orthorhombic silver thioarsenate (Ag3AsS4) in Pmn2_1, orthorhombic
functional: B1WC
calculated width of the largest electronic gap close to E_F: 1.511 eV
calculated energy of the lowest unoccupied state relative to the highest occupied state: 1.511 eV

Y2C in P-3m1, (11-20) surface, 8.9 Å film
functional: DFT-HSE06
remark: doubtful: it includes the strain energy of another functional's geometry
surface energy per unit area: 1.27 J m-2

trigonal SnIn4Mg7 in P-3m1, trigonal, neutral Mg_In center (site 1 of 2), relative to the pure elements, supercell of 48 atoms
functional: r2SCAN+D3(BJ)
formation energy: 0.29 eV

tetragonal cesium tellurate (Cs2TeO4) in I4/mmm, tetragonal
functional: DFT-r2SCAN
mean atomic volume: 18.2 Å3/atom

monoclinic Ga7P3As3Sb in Cm, monoclinic, neutral v_P center (site 2 of 3), 42 atoms per supercell
functional: DFT-r2SCAN
average nearest-neighbor outward relaxation at the defect site: -0.176 Å
largest displacement of a host atom: 0.739 Å

orthorhombic Y4S3O4 in Amm2, orthorhombic, neutral v_Y center (site 2 of 3), 33 atoms per supercell
functional: BEEF-vdW
net spin magnetic moment per cell: 1 Bohr magnetons
largest local spin magnetic moment μ_spin: 0.162 Bohr magnetons

Cr8Ru in I4/mmm, neutral C interstitial, 27-atom cell, Ru-rich
functional: MACE-MPA-0 (machine-learned potential)
formation energy: 0.94 eV

hexagonal GaInS3 in P6_1, hexagonal, Ge_Ga center, on 1 of 6 sublattice sites
functional: DFT-r2SCAN
lattice parameter a: 6.795 Å
lattice parameter c: 18.02 Å
average distance from the dopant site to its 4 nearest neighbors: 2.379 Å
change in average atomic volume: 0.654 %

(010) monoclinic BiAuBaSe3 surface in P2_1/m, monoclinic, 8.5 Å thick
functional: DFT-HSE06
remark: doubtful: it includes the strain energy of another functional's geometry
surface energy per unit area: 0.21 J m-2

(100) orthorhombic Rh5Ge2Si surface in Pbam, orthorhombic, 10.7 Å thick
functional: PET-OMat-S (machine-learned potential)
surface energy per unit area: 1.53 J m-2

monoclinic Hf6C3N2O in C2/m, monoclinic
functional: DFT-PBEsol
bulk modulus B: 254 GPa

monoclinic GeGa4Se7 in Pc, monoclinic, Cl_Se center (site 2 of 7), on 1 of 28 sublattice sites
functional: DFT-HSE06
remark: doubtful: a missing or small moment may come from starting with too little spin, or none
calculated width of the largest electronic gap close to E_F: 2.090 eV
calculated energy of the lowest unoccupied state relative to the highest occupied state: 0.000 eV